crystal, symmetry, method, result
ScAgSSe, #166, PBEsol, elastic constant C33 110.9 GPa; elastic constant C44 37.09 GPa; Poisson's ratio (Hill average) 0.418
RbBaF3, #161, PBE0+SOC, elastic constant C33 32.40 GPa; elastic constant C44 14.39 GPa; Poisson's ratio (Hill average) 0.327; longitudinal speed of sound in a polycrystal 3.464 km/s; transverse speed of sound in a polycrystal 1.757 km/s; elastic Debye temperature 203.6 K
LuCuO2, R-3m, BLYP, elastic constant C33 271.0 GPa; elastic constant C44 17.57 GPa; Poisson's ratio (Hill average) 0.346
SrPt3In2, P6/mmm, rev-vdW-DF2, elastic constant C33 246.6 GPa; elastic constant C44 48.07 GPa; Poisson's ratio (Hill average) 0.295; longitudinal speed of sound in a polycrystal 3.951 km/s; transverse speed of sound in a polycrystal 2.131 km/s; elastic Debye temperature 255.5 K